Computed values

According to DFT (r2SCAN), an O atom (bonded to 1 In, 2 Ga and 1 Zn; 2.65 Å from the defect) at an O vacancy holding one H (charge +1; as H on metal; the missing O was bonded to 2 In and 1 Zn; nearest metals In at 2.1 Å, Zn at 2.5 Å, Zn at 2.6 Å, In at 2.7 Å and Zn at 3.2 Å) in amorphous In-Ga-Zn-O (In:Ga:Zn = 2:1:2) (remark: not checked against measurements; a learned potential made the glass; without the cell's charged background, about 0.2 eV higher per unit of positive charge; with the core hole its sign may differ) has an initial-state oxygen 1s core-electron binding energy minus its mean value in the film without defects of 0.69 eV and an initial-state contribution to the O 1s binding energy shift, referenced to the same atom with no defect present of 0.14 eV.
According to DD-PBE0 on HSE06 geometries, a Ta atom occupying an Al lattice site in wurtzite AlN (charge +1, spin 1/2, about Cs symmetry, nucleus: Al with 4 N at 1.86 to 1.90 Å, 3.2 Å from the atom with the most spin, mean of 2 alike) (remark: the isotropic part lacks core polarization) has an isotropic hyperfine parameter a for ²⁷Al of 21.8 MHz and a ²⁷Al anisotropic hyperfine constant b (A∥ = a + 2b) of 1.70 MHz.
At the LAK on r2SCAN geometries level, an O atom (bonded to 3 In and 1 Ga; 3.17 Å from the defect) at interstitial H (charge -1; as H on metal; nearest metals In at 1.8 Å, In at 2.1 Å, Ga at 2.7 Å, In at 3.2 Å and Ga at 3.4 Å) in amorphous In-Ga-O with In:Ga = 1:1 (remark: such values missed their lab check; a learned potential made the glass; usually not the lowest form at this charge; includes a lasting rearrangement of the glass) shows a ¹⁷O quadrupolar coupling constant C_Q of 2.26 MHz.
According to ωB97M-V//ωB97X-D3(BJ), the reactant complex of the gas-phase ligand exchange MoHCp(CO)3 + AlCl3 → MoHCl(CO)3 + AlCpCl2 (singlet state) (remark: not checked against measurements) has an enthalpy minus the summed enthalpies of the isolated reactants, all at 298 K of -75.3 kJ/mol.
According to ωB97X-D3(BJ), the gas-phase abstraction TiCpCl3 + SiCl3 → TiCpCl2 + SiCl4 has an activation entropy ΔS‡ at 298 K and 1 bar for the doublet pathway from isolated reactants of -198.3 J/(mol K) and a zero-point energy of the doublet transition state relative to the separated reactants of 2.4 kJ/mol.
According to HISS, H_i in the interface region of Al₂O₃ on As-terminated GaAs(001) (2.4 Å into the GaAs from interface 2, the lower As-terminated (001) face of GaAs against Al2O3, bonded to 1 As at charge +1, bonded to 1 Ga at charge -1, Fermi level at the VBM of GaAs, against H2 molecules) (remark: one site in one model; its depth differs with its charge; not checked against measurements) has a formation energy of the defect with charge q = +1 of -0.49 eV and a formation energy of the defect with charge q = -1 of 2.18 eV.
According to LC-ωPBE-D3(BJ)/SMD//B3LYP-D4, the cleavage of the Si–N bond by aqueous H₂F₃⁻ in the Si(CH₃)(NH₂)₂-NHSiH₃ cluster model of SiCN (with 3 extra explicit water molecules and 1 M etchant, via an associative route) (remark: this method missed its lab check; the change with temperature is unreliable; probably overstates the barrier, as another protonated group would leave first; ωB97M-V's Si-N barriers are far below those from measured etch rates) has a log10 of the Eyring rate constant per bond (s⁻¹) at 80 °C and 1 M etchant of 7.0.
According to r2SCAN+rVV10//rev-vdW-DF2, the reaction 6 AlH3(N(CH3)3)(g) + WCl6(g) → W(s) + 6 AlCl(g) + 6 N(CH3)3(g) + 9 H2(g) (remark: this method missed its lab check, putting depositions too far uphill) has a reaction energy from total electronic energies of 5.95 eV, a free energy change of the reaction at 200 °C, 1 bar of each gas of -3.68 eV, a free energy change of the reaction at 300 °C, 1 bar of each gas of -5.54 eV and a free energy change of the reaction at 400 °C, 1 bar of each gas of -7.41 eV.
At the HSE06 at r2SCAN's lattice level, a defect pair of a B atom occupying a Si lattice site and an O interstitial defect in 4H-SiC (4H polytype, charge -1, Cs symmetry, local vibrational mode: the 3rd highest of 5) (remark: may lie within the host's longitudinal optical band) shows a harmonic frequency of 1006 cm^-1.
At the HSE06 ΔSCF level, an N atom (bonded to 1 N at 1.53 Å and 2 Si at 1.81 to 1.86 Å; 0.0 Å from the defect's centre; 3.4 Å into the amorphous Si3N4 from the interface at the N face (000-1) of Al0.25Ga0.75N) at an N dangling bond (backed by two Si) (charge +1; 3.4 Å into the amorphous Si3N4 from the interface at the N face (000-1) of Al0.25Ga0.75N) in a stack of Si₃N₄ on polar Al₀.₂₅Ga₀.₇₅N surfaces (remark: atoms' shifts narrowly missed their lab check; one small model of the interface; the defect has rebonded away from its first site; includes this model's interface dipole) shows a N 1s core-level shift (CLS) from the mean binding energy inside the Al₀.₂₅Ga₀.₇₅N in the absence of the defect of 1.94 eV.
At the DD-RSH-CAM level, Br on As's site in Al2SbAs (P-4m2) (an ordered alloy) (remark: spin-orbit coupling matters here, and is left out; a less sure level; may be too deep) shows a (2+/+) charge transition level above the VBM of 1.13 eV and a (2+/+) charge transition level below the CBM of 0.30 eV.
At the r2SCAN+rVV10 level, the reaction Ge-O-H* + Sn(NMe2)4 → Ge-O-Sn(NMe2)3* + HNMe2 (next cycle's ligand exchange; following O-H* + GeCl4 → O-GeCl3* + HCl and then O-GeCl3* + H2O → O-GeCl2(OH)* + HCl and then O-GeCl2(OH)* + H2O → O-GeCl(OH)2* + HCl and then O-GeCl(OH)2* + H2O → O-Ge(OH)3* + HCl; the grafted Ge is bonded to one O of the surface) on SiO₂(101) (α-cristobalite, 4.9 single silanols/nm²) (in-plane supercell area of 1.63 nm²) shows a TS bond length of the new H-N bond of 1.38 angstrom, a TS bond length of the new Sn-O bond of 2.50 angstrom, a TS bond length of the scissile O-H bond of 1.14 angstrom, a TS bond length of the scissile Sn-N bond of 2.12 angstrom and a lower limit on ν_i of the TS imaginary mode of 523 cm^-1.
According to RPBE on rescaled r2SCAN geometries, the Co_Cu–P_Cu defect pair in Cu (Fm3̄m) (108-site supercell, pair separation 2.44 Å, lattice-site separation 2.53 Å, 4 common host neighbors) (remark: the same calculation in r2SCAN missed its lab check on indium's pairs in Cu and Ag) has an E_b (positive if bound) of 0.166 eV.
According to hybrid DFT (HSE06), a Na interstitial defect in Ge₄SeS₃ (P1̄) (alloy with ordered site occupancies) (remark: the guest may have taken a host atom's site; this charge state isn't settled) has a d_min(Na–S), q = -1 of 2.72 angstrom.
At the r2SCAN with half a core hole level, a hydroxyl's O at interstitial H (charge +1) in amorphous In-Ga-Zn oxide (In:Ga:Zn = 2:1:3) (remark: such values missed their lab check; a learned potential made the glass; some sites include a lasting rearrangement of the glass) shows a site-to-site variation in the centroid shift of the oxygen K-edge absorption spectrum (1σ, 29 sites) of 0.26 eV, a change in centroid energy of an atom's O K-edge absorption on introducing the defect, averaged over the 8 sites with a first coordination shell of 2 In and 1 Zn of 1.48 eV, a centroid shift of the O K-edge X-ray absorption, same atom with versus without the defect, mean over 3 sites bonded to 3 In of 1.59 eV, a mean O K-edge center-of-mass shift with respect to the defect-free structure at the same site, 5 sites bonded to 1 In, 1 Ga and 1 Zn of 1.25 eV, a change in centroid energy of an atom's O K-edge absorption on introducing the defect, averaged over the 5 sites with a first coordination shell of 1 In and 2 Zn of 1.61 eV and a centroid shift of the O K-edge X-ray absorption, same atom with versus without the defect, mean over 5 sites bonded to 3 Zn of 1.38 eV.
According to r2SCAN on HSE06 geometries, a defect pair of a C atom occupying an O lattice site and a Ge atom occupying a Zr lattice site in baddeleyite (ZrO₂) (charge +1, spin 1/2, on the O site with 4 Zr at a mean 2.21 Å, about C1 symmetry, nucleus: Zr with 7 O at 2.02 to 2.33 Å, 3.24 Å from the atom with the most spin) (remark: this charge is never the stable one) has a C_Q(⁹¹Zr) of -37.8 MHz and an integrated spin magnetization in the atom's Voronoi volume of 0.011 electrons.
At the PBE0-D3(BJ)//ωB97X-D3(BJ) level, the electron-impact appearance of HfCl₃⁺ from gaseous HfCl₃(hmds), with neutral hmds and 2 e⁻ as co-products (hmds: bis(trimethylsilyl)amido) (remark: not checked against measurements) shows a reaction threshold energy from thermochemistry at 0 K of 12.69 eV.
According to DFT (r2SCAN), an O atom (bonded to 2 Ga; to 2 In and 2 Ga without the defect; 2.70 Å from the defect) at an O vacancy with one H 2.9 Å away (charge -1; as H on metal; the missing O was bonded to 2 In and 2 Ga; the metals nearest to the vacant site are Zn at 0.9 Å, In at 2.2 Å, In at 2.4 Å, Ga at 2.6 Å and Zn at 3.4 Å) in amorphous In-Ga-Zn-O (In:Ga:Zn = 2:3:1) (remark: not checked against measurements; a learned potential made the glass; metals trap two of the electrons, and in HSE06 such forms are almost never as stable as charge +1; without the cell's charged background, about 0.2 eV higher per unit of positive charge; with the core hole its sign may differ) has an initial-state oxygen 1s core-electron binding energy minus its mean value in the film without defects of -0.69 eV and an initial-state contribution to the O 1s binding energy shift, referenced to the same atom with no defect present of -0.11 eV.
At the optB86b-vdW level, a 0°-aligned GaSe bilayer with one layer shifting laterally from AbbA BccB to AbbA CaaC registry (2 GPa out-of-plane compression, bottom-to-top site notation, anions capitalized) (remark: not checked against measurements) shows a lattice constant set equal to that of the freestanding monolayer of 3.773 angstrom, a change in the electrostatic potential step (top vacuum minus bottom vacuum) of 80.6 mV, a switchable out-of-plane polarization P_2D (half the absolute change in dipole per area) of 0.357 pC/m, a monolayer 2D elastic constant C11 of 73.6 N/m and a monolayer 2D elastic constant C12 of 16.7 N/m.
According to ωB97M-V/SMD//B3LYP-D4, the H₃PO₄-facilitated splitting of the Si–N linkage of Si(NH₂)(OH)₂-NH₂ (a molecular model of silicon nitride) by water in aqueous media (with 3 extra explicit water molecules and 1 M etchant, via an associative route) (remark: this method missed its lab check) has a ΔG‡ for Si-N bond cleavage via TS3 measured from the separated reactants at 25 °C of -31.9 kJ/mol.
At the PBEsol on HSE06 geometries level, a defect pair of a Hf atom occupying a Ga lattice site and an O interstitial in monoclinic Ga₂O₃ (charge 0, spin 1/2, on the Ga site with 6 O at a mean 2.00 Å, about C1 symmetry, nucleus: Ga with 5 O at 1.86 to 2.00 Å, 2.0 Å from the atom with the most spin) (remark: this charge is never the stable one; the isotropic part lacks core polarization) shows a Fermi contact term for ⁶⁹Ga of -67.2 MHz and a dipolar hyperfine coupling T(⁶⁹Ga) (A∥ = A_iso + 2T) of -1.22 MHz.
At the rev-vdW-DF2 level, the band of the bend of GeH bonded to Ge and two Si (2 modes per cell) at the reacting site after the step Ge2H6(g) → Ge2H5* + H* (at the two atoms of one dimer (bare Ge and bare Ge)) on Si(001)-2×1 surface without adsorbates (in-plane cell area of 2.4 nm²) (remark: not checked against measurements; the product may have lower forms) shows an IR band intensity per simulation cell (electric field along the surface normal) of 0.4 km/mol.
At the optB88-vdW//rev-vdW-DF2 level, the reaction CH2CCHC* → CHCCHC* + H* on Al/Ru-terminated RuAl(110) (remark: the same calculation in rev-vdW-DF2 missed its lab check) shows an activation energy (E_a) relative to the adsorbed reactant state of 0.45 eV.
At the B3LYP-D4/C-PCM level, the TS of H₃O⁺-assisted aqueous acid hydrolysis of the Al–N bond in the AlCl₂(H₂O)–NHAl(OH)₂(H₂O) cluster model of AlN (3 further explicit waters, etchant at 1 mol/L, hydrolysis; at this point: Al-N breaks) shows a distance between the central Al and the leaving N of 3.254 angstrom and an imaginary frequency magnitude of 127 cm^-1.